Simulation summary

An ordered monolayer of the thiol C12H10S (R-SH → RS* + ½ H2, R = biphenyl-4-yl) on bare (111)-oriented copper surface was studied in r2SCAN+rVV10 on rev-vdW-DF2 geometries (remark: not checked against measurements; without the metal adatoms that real thiolates bind; a small difference, which magnifies errors), where its differential reaction energy per molecule from 3.64 to 4.55 molecules/nm² (negative = favorable) equals -1.6 eV and its differential reaction energy per molecule from 4.55 to 5.21 molecules/nm² (negative = favorable) equals 1.0 eV. Within PBE0-D3(BJ)//ωB97X-D3(BJ), the gas-phase dissociative electron attachment e⁻ + n-C6H14 → nPr⁻ + nPr (parent molecule: hexane) (remark: not checked against measurements) is found to have a thermodynamic threshold (T = 0 K) of 3.77 eV. the reaction MoOCl2* → MoCl2* + O* on Mo(321) was studied in harmonic transition-state theory on r2SCAN+rVV10//rev-vdW-DF2 (remark: the same calculation in rev-vdW-DF2 missed its lab check on barriers), where its log10 k_f(200 °C) in s⁻¹ equals 9.0, its log10 k_f(300 °C) in s⁻¹ equals 9.7, its log10 k_f(400 °C) in s⁻¹ equals 10.2 and its base-10 logarithm of the per-site reverse rate constant in s⁻¹ at 300 °C and unit coverages equals 5.1. Within HSE06 on r2SCAN geometries, an O atom (bonded to 3 In; 3.93 Å from the defect) at interstitial H (charge -1; as H on metal; nearest metals In at 1.9 Å, In at 2.0 Å, In at 2.9 Å, In at 3.0 Å and In at 3.2 Å) in amorphous In2O3 (remark: such values missed their lab check; a learned potential made the glass; usually not the lowest form at this charge) is found to have a ¹⁷O QCC (C_Q) of 5.56 MHz. Within r2SCAN+rVV10, one H2O molecule in glassy HfAl2O5 (at rest in the lowest-energy site of one cell, centered 2.1 Å from the nearest atom of the pristine glass, shortest contact H–O 1.38 Å) (remark: a learned potential made the glass; bonds of the glass change; for the intact gas, which may also react with the glass) is found to have a highest harmonic frequency of the guest (host atoms fixed) of 3640 cm⁻¹, a 2nd highest harmonic vibrational wavenumber of the guest in the rigid glass of 2130 cm⁻¹, a guest harm. vib. freq. (3rd highest, glass fixed) of 1540 cm⁻¹, a 4th highest guest harmonic frequency in the frozen-host approximation of 1190 cm⁻¹, a 5th highest guest harmonic frequency in the frozen-host approximation of 890 cm⁻¹ and a 6th highest guest harmonic frequency in the frozen-host approximation of 730 cm⁻¹. CH on Rh(111) with 15.9 preadsorbed Si atoms per nm² (surface cell area 1.01 nm²) was studied in RPBE//rev-vdW-DF2 (remark: the same calculation in rev-vdW-DF2 missed its lab check on clean surfaces), where its formation energy with CH4(g) and H2(g) as reference states equals 1.31 eV and its change in adsorption energy relative to the clean surface (positive = weaker binding) equals 0.29 eV. An H atom (of a hydroxyl; nearest O at 0.968 and 2.16 Å; its O has Ga at 2.09 Å (which has 5 O), Ga at 2.10 Å (5 O), Zn at 2.15 Å (4 O)) at interstitial H (charge +1; as a hydroxyl; nearest metals Ga at 2.4 Å, Ga at 2.5 Å, Ga at 2.5 Å, Ga at 2.6 Å and Zn at 2.8 Å) in InGaZnO4 (amorphous, low density, 5.24 g/cm³) was studied in HSE06 on r2SCAN geometries (remark: such values missed their lab check, which had only other elements; a learned potential made the glass), where its ²H quadrupole coupling constant C_Q equals 0.288 MHz and its electric-field-gradient (EFG) asymmetry η equals 0.07. One impact of a neutral 25 eV Ar atom on single-layer MoS2 (incident along the normal, aimed at a point 0.1 Å from the highest Mo atom, on a line that passes 1.77 Å from S at the top and 1.80 Å from S at the top, slab at 0 K, depths below the host's highest atom, negative above it) was studied in r2SCAN molecular dynamics (remark: one trajectory, not a mean), where its projectile kinetic energy E_k at time 48.4 fs equals 1.47 eV, its projectile kinetic energy E_k at time 66.3 fs equals 3.44 eV, its projectile kinetic energy E_k at time 81.7 fs equals 4.03 eV, its projectile kinetic energy E_k at time 96.1 fs equals 4.42 eV, its projectile kinetic energy E_k at time 110 fs equals 4.61 eV and its projectile kinetic energy E_k at time 123.7 fs equals 4.64 eV. H2 adsorbed on amorphous SiO2 with 4.1 OH per nm², carrying the product of O-H* + Ru(EtCp)(dmpd) → O-Ru(EtCp)* + Hdmpd (1.45 nm² cell) was studied in rev-vdW-DF2//r2SCAN+rVV10 (remark: not checked against measurements; one patch of a glass that a learned potential made; the precursor's own reaction is doubtful; the slab has a lower form), where its adsorption energy for molecular (undissociated) adsorption, negative if favourable equals -0.35 eV. Within PBE0-D3(BJ)/SMD//B3LYP-D4, the Ti(OH)3-NHTi(OH)3 + HBr reaction in water (Ti–N cleavage, cluster model of an oxidized Ti nitride surface) (1 M pre-complexed etchant, +3 explicit H2O, new metal-ligand bond forms first) (remark: this method missed its lab check; the vibrations don't confirm a saddle; includes the metal's uptake of water; the metal may hold too few waters; forms with a further bridge, which can be much lower, were left out) is found to have a Gibbs free energy of the first transition state (Ti-Br bond formation) relative to the separated reactants at 25 °C of -29.4 kJ mol⁻¹. the isolated neutral Rb–Rb diatomic system (lowest-energy state found, with respect to the isolated atoms) was studied in scalar-relativistic MP2 (remark: not checked against measurements), where its potential energy of interaction with the atoms 0.7 Å apart equals 693.0 eV, its potential energy of interaction with the atoms 0.8 Å apart equals 439.1 eV, its potential energy of interaction with the atoms 0.9 Å apart equals 293.5 eV, its potential energy of interaction with the atoms 1 Å apart equals 201.9 eV, its potential energy of interaction with the atoms 1.1 Å apart equals 141.2 eV and its potential energy of interaction with the atoms 1.2 Å apart equals 100.6 eV. Within transition-state theory on optB88-vdW//r2SCAN+rVV10, HfCl4 adsorbed on a full inhibitor layer of trimethoxy(propyl)silane (bound by Si(nPr)(OMe)3 + H* → SiC5H13O2* + CH4O; 2.0 per nm²), less one molecule per cell, on a-TiO2 (4.1 OH/nm²) (1.46 nm² supercell) (remark: not checked against measurements; one patch of a glass that a learned potential made; with estimated vibrations) is found to have an Arrhenius E_a for molecular desorption at 250 °C of 1.80 eV, a base-10 logarithm of the rate constant for desorption of the intact molecule in s⁻¹ at 150 °C of -3.6, a base-10 logarithm of the rate constant for desorption of the intact molecule in s⁻¹ at 250 °C of 0.5 and a base-10 logarithm of the rate constant for desorption of the intact molecule in s⁻¹ at 350 °C of 3.3. Within HSE06 on r2SCAN geometries, a Ga atom (bonded to 4 O; to 5 O without the defect; 3.46 Å from the defect) at an O vacancy (charge 0; the missing O was bonded to 2 In and 1 Ga; nearest metals Ga at 1.5 Å, In at 1.7 Å, In at 2.7 Å, Ga at 3.1 Å and Ga at 3.2 Å) in amorphous indium gallium oxide with an atomic In:Ga ratio of 1:1 (remark: such values missed their lab check; a learned potential made the glass) is found to have a ⁷¹Ga QCC (C_Q) of -17.3 MHz. Within transition-state theory on rev-vdW-DF2//r2SCAN+rVV10, MoCl5 adsorbed on a full inhibitor layer of butyltrihydroxysilane (bound by Si(nBu)(OH)3 + OH* → SiC4H11O3* + H2O; 3.6 per nm²), less one molecule per cell, on a-Al2O3 (7.2 OH/nm²) (1.11 nm² supercell) (remark: not checked against measurements; one patch of a glass that a learned potential made; the reference layer relaxed to a lower form; the slab has a lower form; with estimated vibrations) is found to have an Arrhenius E_a for molecular desorption at 400 °C of 1.06 eV, a base-10 logarithm of the rate constant for desorption of the intact molecule in s⁻¹ at 250 °C of 6.8, a base-10 logarithm of the rate constant for desorption of the intact molecule in s⁻¹ at 400 °C of 9.1 and a base-10 logarithm of the rate constant for desorption of the intact molecule in s⁻¹ at 550 °C of 10.6. Within HSE06-D3//r2SCAN+rVV10, SiH3(NiPr2) on an initially clean (100) surface of Si0.5Ge0.5 with tilted (buckled) dimers in a p(2×2) arrangement (0.82 intact molecules per nm²) (remark: the same calculation in r2SCAN+rVV10 missed its lab check; one random arrangement of the alloy) is found to have an E_slab+ads − E_slab − E_ads,free of -1.26 eV. Within optB88-vdW//rev-vdW-DF2, iPr-dad adsorbed on Si-terminated NiSi2(111) (iPr-dad: 1,4-diisopropyl-1,4-diazabutadiene) (remark: the same calculation in rev-vdW-DF2 missed its lab check) is found to have a chemisorption or physisorption energy (negative if bound) of -2.84 eV and a formation energy relative to CH4(g), NH3(g) and H2(g) of 5.35 eV. the gas-phase electron-impact dissociative ionization SiFBr2I + e⁻ → F⁺ + SiBr2I + 2e⁻ was studied in PBE0-D3(BJ)//ωB97X-D3(BJ) (remark: not checked against measurements), where its thermodynamic threshold (T = 0 K) equals 23.46 eV. A germanium atom occupying a silicon lattice site (Ge_{Si}) in 4H-silicon carbide (4H polytype, charge 0, on the Si site with 4 C at 1.89 to 1.90 Å, atom: Si with 4 C at 1.87 to 1.90 Å, 3.1 Å from the defect) was studied in r2SCAN meta-GGA, where its ground-state q_Bader(Si) equals 2.77 e and its change in Si Bader charge relative to the perfect crystal equals 0.01 e. Within BEEF-vdW + harmonic transition-state theory on rescaled rev-vdW-DF2 geometries and vibrations, inward H diffusion at Pt(111) (the most weakly bound atom of an adsorbed layer of 14.8 H atoms/nm² (7 per cell), with the others left on the surface, from its most stable site on the surface to that up to 2.15 Å deep, no tunneling) (remark: not checked against measurements) is found to have a decimal logarithm of the rate constant k in reciprocal seconds at 200 °C of 4.0, a decimal logarithm of the rate constant k in reciprocal seconds at 300 °C of 5.5 and a decimal logarithm of the rate constant k in reciprocal seconds at 400 °C of 6.7. Within B2GP-PLYP-D3(BJ)//ωB97X-D3(BJ), gaseous BBr2 (name: boron dibromide) (remark: not checked against measurements) is found to have a vertical ionization potential of 8.38 eV, a VEA of 0.77 eV, an EA_ad of 1.49 eV and a VDE of the anion of 2.38 eV. the C11b WSi2(110) / 7.1 O atoms per nm² / C11b WSi2(110) junction (listed from the bottom up, close-packed rows parallel) was studied in r2SCAN meta-GGA (remark: this method missed its lab check; an idealized interface; a lower structure may exist), where its minimum work of separation equals 2.12 J m-2. Within transition-state theory on r2SCAN+rVV10, the reaction [C6H6N]* + MoCl5 → Cl* + [C6H6N]MoCl4 at a full inhibitor layer of aniline (bound by aniline → C6H6N* + ½ H2; 4.5 per nm²) on bare TiN(100) slab (lateral cell area 1.78 nm², under 10 Pa of gas) (remark: not checked against measurements; from a constrained structure, not a true saddle; its electronic state is in doubt; other bonds change too; the adsorbed precursor is ionized, so this holds only at about one per cell; the top may be a constrained point on the way into the layer; with estimated vibrations) is found to have a base-10 logarithm of the Arrhenius A factor for reaction from the adsorbed precursor state in s⁻¹ at 400 °C of 11.2 and a log10 of the first-order rate constant for reaction of the adsorbed species, in s⁻¹, at 400 °C of -1.7. Within HSE06 hybrid DFT, oxygen vacancy with incorporated nitrogen near the interface between amorphous SiO2 and the amorphous InGaZnO4 beneath it (in the amorphous InGaZnO4, 6.4 Å away from interface 1) (remark: one site in one model) is found to have a total spin moment in charge state +2 of 1 μ_B, a nearest-neighbor distance of the N atom, to O, charge state +2 of 1.334 Å, an IAO atomic charge of N for the defect in charge state +2 of -0.30 e and a Hirshfeld spin population of the most spin-polarized atom, N, charge state +2 of 0.61 μ_B. Within RPBE//rev-vdW-DF2, iodine loss from adsorbed SiF2I (SiF2I* → SiF2* + I*) on the Ni/Si-terminated NiSi(010) slab with bulk axes b < a < c is found to have an activation energy (E_a) relative to the adsorbed reactant state of 0.25 eV. Within harmonic transition-state theory on optB88-vdW//rev-vdW-DF2, the elementary step CH3CHOH* + * → CH3CHO* + H* on Ir(111) (remark: the same calculation in rev-vdW-DF2 missed its lab check on barriers) is found to have a log10 k_f(200 °C) in s⁻¹ of 7.1, a log10 k_f(300 °C) in s⁻¹ of 8.1, a log10 k_f(400 °C) in s⁻¹ of 8.8 and a base-10 logarithm of the per-site reverse rate constant in s⁻¹ at 300 °C and unit coverages of 7.0. Within RPA@PBEsol//r2SCAN+rVV10, H2S on clean W(110) (0.88 intact molecules per nm²) (remark: not checked against measurements; at best metastable, as a reacted form is lower in r2SCAN+rVV10) is found to have an E_slab+ads − E_slab − E_ads,free of -1.03 eV. La2Pd2Pb in P4/mbm (r2SCAN structure) was studied in r2SCAN + Boltzmann transport with a constant mean free path (remark: not checked against measurements), where its orbital MR (B ⊥ I, Bλ = 100 T nm, three-axis average) equals 2.1 %, its orbital MR (B ⊥ I, Bλ = 1000 T nm, three-axis average) equals 47 %, its longitudinal orbital MR (three-axis average, field × mean free path = 100 T nm) equals 0.79 % and its longitudinal orbital MR (three-axis average, field × mean free path = 1000 T nm) equals 8.8 %. cyclo[C(CHC)CH(O)CCHCHCH] adsorbed on Ru(10-15) was studied in optB88-vdW//rev-vdW-DF2 (remark: the same calculation in rev-vdW-DF2 missed its lab check), where its formation energy relative to CH4(g), H2O(g) and H2(g) equals 7.50 eV. Aluminum at a substitutional site (Al_{Nb}) in niobium metal in Im-3m was studied in RPBE on r2SCAN geometries (remark: not checked against measurements), where its heat of solution of Al from bulk aluminum equals -0.69 eV. the surface reaction CH3N(C)CH2CHCH2(ads) + O(ads) → CH3N(C)CH2CCH2(ads) + OH(ads) on Ni(111) was studied in rev-vdW-DF2, where its d_TS(C-H), breaking bond equals 1.45 Å, its TS H···O distance (bond formation) equals 1.25 Å, its transition-state imaginary-mode wavenumber with immobile slab atoms, sign dropped equals 1516 cm⁻¹, its net Bader charge of the adsorbate at the transition state equals -1.22 e and its ΔE_ZPE‡ for the forward reaction equals -0.18 eV. the surface step SiCl2I2(ads) → SiCl2I(ads) + I(ads) on CsCl-structured RuSi(110) with mixed Ru/Si termination was studied in optB88-vdW//rev-vdW-DF2 (remark: not checked against measurements), where its ΔE_rxn (species adsorbed separately) equals -1.77 eV. the polar dissociation of an isolated WF4(NH2) molecule to WF4⁺ and NH2⁻ by electron impact was studied in PBE0-D3(BJ)//ωB97X-D3(BJ) (remark: not checked against measurements), where its thermodynamic threshold (T = 0 K) equals 11.98 eV.